Calculated properties

α-cristobalite SiO2(101) with 4.9 single silanols per nm², band of the skeletal bend at CH bonded to two C and Hf (mixed with the skeletal bend at C bonded to three C and Hf; Hf-C stretch of C bonded to three C and Hf; the 3rd highest in wavenumber of 3 such; 2 modes per cell) at the reacting site after the step O-H* + Hf(MeCp)2Me(OMe) → O-Hf(MeCp)2Me* + MeOH, 1.6 nm² cell
functional: PBEsol
remark: not checked against measurements; the product may have lower forms; rough, from few k-points
IR intensity per cell summed over both in-plane directions: 13 km/mol

dimerized Si(100) slab (2×1 reconstruction, one terminal H per dimer atom), band of the bend of CH bonded to two C and Hf (the 6th highest in wavenumber of 6 such; 2 modes per cell) at the reacting site after the step Si-H* + Hf(MeCp)2Me(OMe) → Si-Hf(MeCp)2(OMe)* + CH4, 1.2 nm² per periodic cell
functional: rev-vdW-DF2
remark: not checked against measurements; the product may have lower forms
infrared intensity I⊥ (per cell, field perpendicular to the surface plane): 7.4 km/mol

β-phase Si3N4 (0001) surface with areal densities of 6.0 NH2/nm² and 6.0 NH/nm², band of the rock of NH2 bonded to Si (the 2nd highest in wavenumber of 3 such; one mode per cell) at the reacting site before the step N-H* + N-Hf(NH2)3* → (N)2Hf(NH2)2* + NH3 (earlier: HfCl4 binds at N-H and loses Cl as HCl, then NH3 replaces the grafted group's Cl with NH2, releasing HCl (three times)), 1.5 nm² per periodic cell
functional: r2SCAN+rVV10
remark: not checked against measurements
infrared intensity I⊥ (per cell, field perpendicular to the surface plane): 7.0 km/mol

pristine Mo(110) slab, band of the Si-C stretch of CH3 bonded to Si (one mode per cell) at the reacting site after the step SiMe3(NMe2) → SiMe3* + NMe2*, 1.1 nm² per periodic cell
functional: r2SCAN+rVV10
remark: not checked against measurements; the product may have lower forms
infrared intensity I⊥ (per cell, field perpendicular to the surface plane): 2.3 km/mol

amorphous InGaZnO4 with 6.9 OH per nm², band of the symmetric Mo-O stretch of O bonded to Mo (one mode per cell) at the reacting site before the step O-MoO2Cl* + H2O → O-MoO2(OH)* + HCl (earlier: MoO2Cl2 binds at O-H and loses Cl as HCl), 1.2 nm² cell
functional: PBEsol
remark: not checked against measurements; one small patch, and a learned potential made the glass
infrared intensity I⊥ (per cell, field perpendicular to the surface plane): 37 km/mol

hydroxylated α-Al2O3(0001) (15.3 bridging OH/nm²), band of the O-H stretch of OH bonded to two Al (the lower in wavenumber of 2 such; one mode per cell) at the reacting site before the step Ru(chd)(CO)3 → Ru(chd)(CO)2* + CO (chd = 1,3-cyclohexadiene), 1.4 nm² per periodic cell
functional: PBEsol
remark: not checked against measurements
infrared intensity I⊥ (per cell, field perpendicular to the surface plane): 6.8 km/mol